Mg₆Ti₉N₁₆ (Cmcm) by r2SCAN → magnetization M 0.00 μ_B/atom
Th2AlC (P63/mmc) by r2SCAN → V/N 24.3 Å³/atom